DFT results

rev-vdW-DF2 predicts that Mo(PF3)4(ads) on the mixed Mo–Si termination of tetragonal MoSi2(110) has a shortest interfacial Mo–Si bond, adsorbate Mo to surface Si of 2.55 Å, a shortest bond between an Mo atom of the adsorbate and an Mo atom of the surface of 3.16 Å, a shortest interfacial F–Mo bond, adsorbate F to surface Mo of 2.53 Å, a maximum Mo-P bond length within the adsorbate of 2.35 Å and a maximum F-P bond length within the adsorbate of 1.65 Å.